{"formula": "amorphous La69Hf26Zr5 oxide", "xc": "r2SCAN+rVV10", "remark": "a learned potential made the glass", "density [g/cm³]": 6.96}
{"formula": "amorphous B48Al29P14Si9 oxide", "xc": "r2SCAN+rVV10", "remark": "a learned potential made the glass", "density [g/cm³]": 2.213, "Young's modulus [GPa]": 50.576, "mean coordination of the cations": 3.598, "mean bond length [Å]": 1.553, "formation energy [eV/atom]": -2.720}
{"formula": "glassy aluminum scandium silicon oxide (Al0.47Sc0.3Si0.23O1.615)", "xc": "a learned potential", "density [g/cm³]": 3.014, "number density [atoms/nm³]": 81.175, "mean coordination of the cations": 4.745}
{"formula": "glassy Te-Ge-S (40 at.% Ge and 17 at.% S, balance Te)", "xc": "r2SCAN+rVV10", "remark": "a learned potential made the glass", "density [g/cm³]": 4.88}